La<sub>2</sub>GeCl<sub>2</sub> in R-3m | r2SCAN+D3(BJ) | bulk modulus K 27 GPa
ZnCd<sub>2</sub>MgSe<sub>4</sub> in Pm | MACE-MPA-0 (machine-learned potential) | bulk modulus K 44 GPa